Simulation summary

Formula	Symmetry	System	Method	Remark	Result
HfZr5C5	P-1	-	hybrid DFT (HSE06)	-	density of states within about 0.4 eV of the Fermi level 0.246 states/eV per atom
strontium plutonium oxide (SrPuO4)	R-3m, #166	P on the O site (PO) (4-fold site), 1 in 16	r2SCAN+SOC	doubtful	density of states within about 0.4 eV of the Fermi level 0.379 states/eV per atom
Sc2SbTe	R-3m, #166	-	DFT-PBEsol	-	density of states within about 0.4 eV of the Fermi level 0.513 states/eV per atom
Mo3ReS4Se4	P3m1, #156	-	HSE06+D3(BJ)	-	density of states within about 0.4 eV of the Fermi level 0.203 states/eV per atom
barium titanium niobium oxide (Ba2TiNbO6)	P4/mmm, #123	-	DFT-PBEsol	-	density of states within about 0.4 eV of the Fermi level 0.200 states/eV per atom
Hf2ZrTi3N6	P3m1	Ta substituting for Hf (site 2 of 2), 1 in 8	DFT-PBEsol	doubtful: the average over energy may be far from the value at the Fermi level itself, and can even change the other way	density of states within about 0.4 eV of the Fermi level 0.321 states/eV per atom
calcium rhodium phosphide (Ca2Rh3P)	R-3m, #166	neutral Rh antisite on the Ca site (RhCa), 24-atom cell	MN15-L	-	density of states within about 0.4 eV of the Fermi level 0.622 states/eV per atom
NbPt2	Fmmm	-	r2SCAN+SOC	-	density of states within about 0.4 eV of the Fermi level 0.438 states/eV per atom
intermetallic BaMgZn2Al2	P-3m1, #164	-	AM05	-	density of states within about 0.4 eV of the Fermi level 0.472 states/eV per atom
niobium sulfide (NbS)	P-3m1, #164	vanadium on the Nb site, 1 in 18	r2SCAN+SOC	-	density of states within about 0.4 eV of the Fermi level 0.629 states/eV per atom
In2CuMnS4	I-42m	Re substituting for Mn, 1 in 4	TASK	-	density of states within about 0.4 eV of the Fermi level 0.270 states/eV per atom; spin polarisation near the Fermi level -25.42 %; net spin moment of the cell 15.48 μB; largest spin moment on one atom 4.439 μB
A15 Ta3Sn	-	Lu on the Sn site (LuSn), 1 in 8	DFT-PBEsol	-	density of states within about 0.4 eV of the Fermi level 0.928 states/eV per atom
intermetallic FePt3Ni2	Cmmm, #65	-	hybrid DFT (HSE06)	doubtful: the cells may be in different spin or electronic states, so their differences needn't come from the stated change	density of states within about 0.4 eV of the Fermi level 0.323 states/eV per atom; spin polarisation near the Fermi level -28.98 %; largest spin moment on one atom 3.679 μB
hafnium zirconium nitride (Hf5ZrN6)	Cm, #8	neutral N vacancy (VN) (site 4 of 6), 36-atom cell	r2SCAN+D3(BJ)	-	density of states within about 0.4 eV of the Fermi level 0.252 states/eV per atom
Ta4WC2N3	P3m1	Nb substituting for Ta (site 2 of 4), 1 in 16	DFT (r2SCAN)	-	density of states within about 0.4 eV of the Fermi level 0.275 states/eV per atom
scandium titanium zinc nitride (Sc2TiZnN)	P2/m, #10	Ga on the Zn site (GaZn), 1 in 6	hybrid DFT (HSE06)	-	density of states within about 0.4 eV of the Fermi level 0.359 states/eV per atom
C15 YbAl2	-	Cd on the Al site (CdAl), 1 in 16	BEEF-vdW	-	density of states within about 0.4 eV of the Fermi level 0.469 states/eV per atom
intermetallic Mg2Pt9Ag	P4/mmm, #123	-	r2SCAN+SOC	-	density of states within about 0.4 eV of the Fermi level 0.741 states/eV per atom
scandium palladium germanide (Sc2Pd2Ge)	C2/c, #15	-	r2SCAN+SOC	-	density of states within about 0.4 eV of the Fermi level 0.499 states/eV per atom
barium lanthanum iron oxide (Ba2LaFe3O9)	P-3m1, #164	-	hybrid DFT (HSE06)	-	density of states within about 0.4 eV of the Fermi level 0.086 states/eV per atom; spin polarisation near the Fermi level 99.98 %; largest spin moment on one atom 3.909 μB
ordered ScGa2.5Al0.5	Pbam, #55	neutral Sc vacancy (VSc), 32-atom cell	DFT (r2SCAN)	-	density of states within about 0.4 eV of the Fermi level 0.340 states/eV per atom
NbMo7	P4/mmm	Ta substituting for Nb, 1 in 4	DFT-PBEsol	-	density of states within about 0.4 eV of the Fermi level 0.540 states/eV per atom
intermetallic Ti2Ta2Ru3Cu	R3m, #160	-	DFT (r2SCAN)	-	density of states within about 0.4 eV of the Fermi level 0.636 states/eV per atom
intermetallic Y2Pt9Ag	P4/mmm, #123	neutral Y antisite on the Pt site (YPt) (site 4 of 4), 24-atom cell	hybrid DFT (HSE06)	-	density of states within about 0.4 eV of the Fermi level 0.471 states/eV per atom
iridium bismuth oxide (IrBi2O6)	Pc, #7	Sn on the Bi site (SnBi) (site 2 of 2), 25% Sn	DFT-PBEsol	-	density of states within about 0.4 eV of the Fermi level 0.419 states/eV per atom
intermetallic YAuIn	P31m, #157	neutral Au vacancy (VAu) (next to 6 In and 3 Y), 27-atom cell	sX-LDA	-	density of states within about 0.4 eV of the Fermi level 0.454 states/eV per atom
molybdenum nitride (Mo3N2)	R-3m, #166	P on the N site (PN), 1 in 14	DFT (LDA)	-	density of states within about 0.4 eV of the Fermi level 0.546 states/eV per atom
platinum palladium arsenide (PtPd5As)	P4/mmm, #123	Al on the As site (AlAs), 1 in 4	DFT-PBEsol	-	density of states within about 0.4 eV of the Fermi level 0.887 states/eV per atom
magnesium rhodium platinum boride (MgRh2PtB)	P4/mmm, #123	neutral B vacancy (VB), 30-atom cell	DFT (r2SCAN)	-	density of states within about 0.4 eV of the Fermi level 0.761 states/eV per atom
intermetallic Ta2Co5NiAl4	I4/mmm, #139	-	DFT (LDA)	-	density of states within about 0.4 eV of the Fermi level 0.602 states/eV per atom
YZr3Al8	R3m	Na substituting for Zr (next to 12 Al and 4 Zr), 1 in 12	HISS	-	density of states within about 0.4 eV of the Fermi level 0.293 states/eV per atom
titanium vanadium chromium carbide (Ti3V2CrC6)	C2/m, #12	-	DFT (r2SCAN)	-	density of states within about 0.4 eV of the Fermi level 0.417 states/eV per atom